First-principles data

SiCl(CH3)3* → SiCl(CH3)2* + CH3* on W(110) by rev-vdW-DF2 (remark: this method missed its lab check; the path may rise further; a lower path, on which other bonds change too, may exist; only an estimate, as no saddle converged; further bonds break past the saddle) -> E_a from the adsorbed reactant 0.72 eV, transition-state energy relative to the gas-phase reactant 0.06 eV
CH3CH(CH3)O* dissociation to CH3C(CH3)O* + H* at the (0001) surface of cobalt by RPBE//rev-vdW-DF2 -> E_a from the adsorbed reactant 1.12 eV
reaction Ti(N(CH3)2)3(Cp)* → Ti(CH3NCH2)(N(CH3)2)2(Cp)* + H* on Si/Ti-terminated C54-TiSi2(131) (axes a < b < c) by rev-vdW-DF2 (remark: this method missed its lab check; an adsorbate's ring lies on the surface, and has nearly left its metal; the barrier may be too low, as DFT didn't follow the whole path) -> E_a from the adsorbed reactant 1.01 eV
the reaction SiHCH3* → SiCH3* + H* on Si-terminated HfSi(210) (axes b < c < a) by RPBE//rev-vdW-DF2 (remark: the top lies below the separated reactants or products) -> E_a from the adsorbed reactant 0.63 eV